First-principles data

Crystal	Case	Functional	Remark	Result
the gas-phase abstraction GeCl4 + GeH3 → GeCl3 + GeH3Cl	-	transition-state theory with Eckart tunneling on ωB97M-V//ωB97X-D3(BJ)	-	log10 of the reaction probability per collision (100 °C, high-pressure limit) -8.1; log10 of the reaction probability per collision (200 °C, high-pressure limit) -7.0; log10 of the reaction probability per collision (300 °C, high-pressure limit) -6.4; log10 of the reaction probability per collision (400 °C, high-pressure limit) -5.9
the gas-phase abstraction Ir(EtCp)(CO)2 + H → Ir(cyclo[C(CHCH3)CHCHCHCH])(CO)2 + H2	-	transition-state theory with Eckart tunneling on ωB97M-V//ωB97X-D3(BJ)	not checked against measurements	log10 of the reaction probability per collision (100 °C, high-pressure limit) -5.7; log10 of the reaction probability per collision (200 °C, high-pressure limit) -5.1; log10 of the reaction probability per collision (300 °C, high-pressure limit) -4.6; log10 of the reaction probability per collision (400 °C, high-pressure limit) -4.3
the gas-phase oxidative addition RuCl4 + N2H4 → Ru(NH2)2Cl4	-	transition-state theory with Eckart tunneling on ωB97M-V//ωB97X-D3(BJ)	this method missed its lab check on rates; a ground state's spin is unsure; spin-contaminated; needs a change of spin, so may be far slower; may be far slower at low pressure; the pair may be trapped as a complex	log10 of the reaction probability per collision (100 °C, triplet path, high-pressure limit) -13.8; log10 of the reaction probability per collision (200 °C, triplet path, high-pressure limit) -11.8; log10 of the reaction probability per collision (300 °C, triplet path, high-pressure limit) -10.4; log10 of the reaction probability per collision (400 °C, triplet path, high-pressure limit) -9.4
the gas-phase ligand exchange RuHCl3 + SiH4 → RuH2Cl2 + SiH3Cl	-	transition-state theory with Eckart tunneling on ωB97M-V//ωB97X-D3(BJ)	not checked against measurements; a ground state's spin is unsure; spin-contaminated; needs a change of spin, so may be far slower; a path in another spin may be far faster	log10 of the reaction probability per collision (100 °C, singlet path, high-pressure limit) -6.4; log10 of the reaction probability per collision (200 °C, singlet path, high-pressure limit) -5.9; log10 of the reaction probability per collision (300 °C, singlet path, high-pressure limit) -5.6; log10 of the reaction probability per collision (400 °C, singlet path, high-pressure limit) -5.3
vapor-phase ligand metathesis of InF$_{3}$ with GeH$_{4}$ giving InHF$_{2}$ and GeH$_{3}$F	-	transition-state theory with Eckart tunneling on ωB97M-V//ωB97X-D3(BJ)	not checked against measurements	log10 of the reaction probability per collision (100 °C, high-pressure limit) -5.0; log10 of the reaction probability per collision (200 °C, high-pressure limit) -4.7; log10 of the reaction probability per collision (300 °C, high-pressure limit) -4.4; log10 of the reaction probability per collision (400 °C, high-pressure limit) -4.2
gas-phase reaction SiBr$_{3}$F + HF → SiBr$_{2}$F$_{2}$ + HBr	-	transition-state theory with Eckart tunneling on ωB97M-V//ωB97X-D3(BJ)	this method missed its lab check on rates	log10 of the reaction probability per collision (100 °C, high-pressure limit) -19.2; log10 of the reaction probability per collision (200 °C, high-pressure limit) -16.0; log10 of the reaction probability per collision (300 °C, high-pressure limit) -13.9; log10 of the reaction probability per collision (400 °C, high-pressure limit) -12.5
vapor-phase ligand metathesis of Ta(CH$_{3}$)$_{3}$Cl$_{2}$ with SiCl(CH$_{3}$)$_{3}$ giving Ta(CH$_{3}$)$_{2}$Cl$_{3}$ and Si(CH$_{3}$)$_{4}$	-	transition-state theory with Eckart tunneling on ωB97M-V//ωB97X-D3(BJ)	not checked against measurements	log10 of the reaction probability per collision (100 °C, high-pressure limit) -29.6; log10 of the reaction probability per collision (200 °C, high-pressure limit) -24.7; log10 of the reaction probability per collision (300 °C, high-pressure limit) -21.5; log10 of the reaction probability per collision (400 °C, high-pressure limit) -19.3
the gas-phase reaction MoO2Br2 + Si(OH)3(Si(OH)3) → MoO2(Si(OH)3)Br + SiBr(OH)3	second reactant: a molecular model of an oxygen vacancy, which is an Si-Si bond; surface modeled: silica	transition-state theory with Eckart tunneling on ωB97M-V//ωB97X-D3(BJ) (ωB97X-V for some structures)	not checked against measurements; another of the model's groups binds in the highest saddle, which may lie too low; a far lower saddle may exist; another path may be far faster	log10 of the reaction probability per collision (100 °C, high-pressure limit) -19.5; log10 of the reaction probability per collision (200 °C, high-pressure limit) -17.0; log10 of the reaction probability per collision (300 °C, high-pressure limit) -15.4; log10 of the reaction probability per collision (400 °C, high-pressure limit) -14.3